First-principles data

UPd2Ge2(1 0 0) surface (I4/mmm), d_slab = 6.1 Å; PBEsol (remark: not the ground state; doubtful: the result may have an error that comes from the set-up or the analysis); maximum local spin moment: 2.463 μ_B
LiFeO3 (R-3); TASK; maximum local spin moment: 2.719 μ_B
MoIn2SbO8 (Cmmm); r²SCAN+D3(BJ) (remark: not the ground state); maximum local spin moment: 0.591 μ_B
Cu3N (Pm-3m), Cr substituting for Cu, 8.33% Cr; r2SCAN (remark: doubtful: differences from other cells or methods may come from unequal k-meshes, smearings or other settings); maximum local spin moment: 3.360 μ_B
ZnVO3 (P-1); HSE06; maximum local spin moment: 0.796 μ_B
Ti4MnSe8(0 0 1) surface (F-43m), d_slab = 5.2 Å; HSE06; maximum local spin moment: 4.436 μ_B
Sn3Br2I4 (P-3m1), Se substituting for Br (Se_{Br}), doped with 12.5% selenium; vdW-DF2; maximum local spin moment: 0.354 μ_B
Ba3VO5 (I4/mcm); r2SCAN; maximum local spin moment: 0.758 μ_B
SrRuFeO6 (P312); OFR2 (remark: doubtful: the moment doesn't fit the electron count, so bands are partly filled on this k-mesh); maximum local spin moment: 2.060 μ_B
NaMg15C24 (Cm); LDA (remark: doubtful: the moment doesn't fit the electron count, so bands are partly filled on this k-mesh); maximum local spin moment: 0.101 μ_B
wurtz-kesterite Ag2ZnSiS4, I substituting for S (I_{S}) (site 4 of 4), 1 in every 16 substituted; PBEsol; maximum local spin moment: 0.215 μ_B
Sc2CrF8(1 1 0) surface (C2/m), d_slab = 5.1 Å; PBEsol+U; maximum local spin moment: 3.728 μ_B
H2MnOCl2(1 0 0) surface (Pnma), d_slab = 8.9 Å; N12; maximum local spin moment: 4.435 μ_B
Fe4Pt2Pd2Ni, (100) film, about 11 Å thick (on the ordered crystal's own axes), with Ag for the outermost Pd; HSE06; maximum local spin moment: 3.464 μ_B
SrHOBr (P63mc), N substituting for O (N_{O}), 1 in every 8 substituted; PBE0 (remark: doubtful: differences from other cells or methods may come from unequal k-meshes, smearings or other settings); maximum local spin moment: 0.255 μ_B
Mn2SnS6 (C2/m); LDA (remark: doubtful: the moment doesn't fit the electron count, so bands are partly filled on this k-mesh); maximum local spin moment: 2.829 μ_B
CoSb2F12 (cobalt(II) hexafluoroantimonate) (P-1), 2D sheet, 1 layer thick; r2SCAN; maximum local spin moment: 2.711 μ_B
CuSiO3 (copper metasilicate) (Pmma); optB86b-vdW+U (remark: not the ground state); maximum local spin moment: 0.763 μ_B
PtNiF2 (R-3m), (11-20) surface, 7.0 Å film; HSE06; maximum local spin moment: 1.779 μ_B
V2AgO6(1 1 0) surface (P-1), d_slab = 9.9 Å; r2SCAN; maximum local spin moment: 0.466 μ_B
In2AlN3 (P3m1), neutral vacancy on the In sublattice (V_{In}) (site 2 of 4), 36-atom host supercell; r2SCAN (remark: doubtful); maximum local spin moment: 0.610 μ_B
rock-salt neptunium nitride(0 0 1) surface, d_slab = 4.8 Å; HISS (remark: doubtful: the cells may be in different spin or electronic states, so their differences needn't come from the stated change); maximum local spin moment: 3.100 μ_B
MnNi3 (P63/mmc), (0001) surface, 4.0 Å film; HSE06; maximum local spin moment: 4.152 μ_B
MnVP2O8F2 (P-1); LDA+U; maximum local spin moment: 3.708 μ_B